Computed values

crystal  space group  case  method  median mean free path (MFP) of heat-conducting phonons [nm]  median group velocity of heat-carrying phonons [km s⁻¹]  median relaxation time of heat-carrying phonons [ps]
MnCoNd2O6  #14  at T = 300 K  r2SCAN+U  66  3.1  16